Formula  Space group  Case  Theory  Remark  Result
BaZnNiGa  R3m  -  GAM  -  formation energy per atom -0.06 eV atom⁻¹
Ta4Co7Rh  P-1  -  GGA-PBEsol  -  V/N 12.7 Å³/atom
InAl3P3As  Amm2  -  LMBJ  -  calculated energy gap 2.07 eV
rhombohedral K2H6GeO6  R-3  -  MACE-MPA-0 (machine-learned potential)  -  elastic tensor component C44 18.46 GPa; Poisson's ratio (Hill) 0.366; isotropic aggregate VP 4.254 km s⁻¹; isotropic aggregate VS 1.956 km s⁻¹; Debye temperature from elastic constants 299.7 K
rhombohedral In6NP4As  R3  +1% biaxial strain parallel to (0001)  SevenNet-l3i5+D3(BJ) (machine-learned potential)  -  energy difference ΔE with respect to the unstrained lattice 1.631 meV/atom; average in-plane normal stress (+ tensile, − compressive) 1.094 GPa
rhombohedral Mg2Cd5STe6  R3m  -  GW (G0W0 from r²SCAN)  -  calculated energy gap 1.41 eV
orthorhombic ordered Ga0.5Al0.5P0.25As0.75  Fmm2  +0.75% biaxial strain parallel to (001)  r²SCAN+D4  -  V/N 22.1 Å³/atom
trigonal LuHfSbO6  P312  -  r²SCAN+D3(BJ)-ATM  -  V/N 12.8 Å³/atom
rhombohedral Li3TaSSe3  R3m  -  MACE-MPA-0+D3(BJ) (machine-learned potential)  -  compression modulus 13 GPa
tetragonal Ti4N3  I4/mmm  -  GGA-PBEsol  -  compression modulus 250 GPa
monoclinic ScGa2Cu3O6  C2/m  -  HSE  -  calculated energy gap 2.86 eV
SrMgAg2AlIn  C2/m  -  r²SCAN  -  formation energy per atom -0.28 eV atom⁻¹
Sc3CoNi2  P4/mmm  -  HSE  -  magnetic moment per atom 0.25 μB/atom
orthorhombic ordered AlAs0.25Sb0.75  Pmm2  -  r²SCAN+D4  without LO-TO splitting  highest phonon wavenumber at q = 0 (without LO–TO splitting) 358 cm^-1
tetragonal LiLaS2  I41/amd  -  HSE  -  ρ 3.666 g cm⁻³; average nearest-neighbor distance ⟨dNN⟩ 2.849 Å; a 5.696 Å; lattice parameter c 11.72 Å; mean bond length between the La site and its 6 nearest neighbours 2.858 Å
Hf3TiC2N2  P4/mmm  -  GGA-PBEsol  -  V/N 11.3 Å³/atom